Simulation summary

r2SCAN gives Ag impurity at the hcp Ru (10-11)[1-210] symmetric tilt GB (on Ru sites, solute coverage 7.6 atoms/nm²) a shortest Ag-Ru distance of 2.58 Å, a shortest Ag-Ag distance of 2.70 Å, a Bader charge of the Ag solute of -0.04 e and an expansion normal to the boundary, relative to the clean one of 0.16 Å.